DFT results

bilayer of GaSe-type GaInS2 (S-Ga-In-S from the bottom) on ZrS2 in AbC BaaB stacking, sites lettered from the bottom, anions in capitals, strained to a common lattice by HSE06-D3(BJ) on r²SCAN+rVV10 geometries (remark: not checked against measurements) -> electrostatic potential difference (vacuum above minus vacuum below) -471.6 mV
antiparallel bilayer of CdI2-type ZnBr2 on SnS2 midway between AbC AcB and AbC BaC stacking, sites lettered from the bottom, anions in capitals, strained to a common lattice by HSE06-D3(BJ) on r²SCAN+rVV10 geometries (remark: not checked against measurements) -> electrostatic potential difference (vacuum above minus vacuum below) 61.4 mV